DFT results

At the r2SCAN with HSE06 band edges level, antisite niobium on the copper sublattice (Nb_Cu) in Cu₃NbSe₂S₂ (Cmm2) (position 2a, x/a = 0, y/b = 0, z/c = 0) shows a zero phonon line (electron capture at charge +1) of 1.20 eV, a relaxation energy (electron capture at charge +1) of 0.05 eV, an emission peak if radiative (electron capture at charge +1) of 1.14 eV and an emission width at 300 K (electron capture at charge +1) of 0.13 eV. At the HSE06 level, sodium replacing gallium (Na_Ga) in β-gallium oxide (lattice site 4i, frac. coords [0.34, 0, 0.19]) shows a zero phonon line (electron capture at charge -1) of 2.74 eV, a relaxation energy (electron capture at charge -1) of 1.23 eV, a mean phonon energy (electron capture at charge -1) of 53 meV, a lower bound on the Huang Rhys factor (electron capture at charge -1) of 23.1, a classical barrier to nonradiative capture (electron capture at charge -1) of 0.46 eV and an emission peak if radiative (electron capture at charge -1) of 1.51 eV. According to HSE06, fluorine replacing selenium (F_Se) in rhombohedral indium monoselenide (position 3a, x/a = 0, y/b = 0, z/c = 0.28) has a zero phonon line (hole capture at charge 0) of 0.92 eV, a relaxation energy (hole capture at charge 0) of 0.65 eV, a mean phonon energy (hole capture at charge 0) of 15 meV, a lower bound on the Huang Rhys factor (hole capture at charge 0) of 42.5 and a classical barrier to nonradiative capture (hole capture at charge 0) of 0.03 eV. According to r2SCAN+rVV10 with HSE06 band edges, interstitial magnesium (Mgᵢ) in ordered MgBr₀.₅Cl₁.₅ (R3̄m) (remark: further charges may be stable) has a zero phonon line (hole capture at charge +1) of 5.03 eV, a relaxation energy (hole capture at charge +1) of 1.00 eV, a mean phonon energy (hole capture at charge +1) of 29 meV, a lower bound on the Huang Rhys factor (hole capture at charge +1) of 35.0, a classical barrier to nonradiative capture (hole capture at charge +1) of 4.05 eV and an emission peak if radiative (hole capture at charge +1) of 4.03 eV.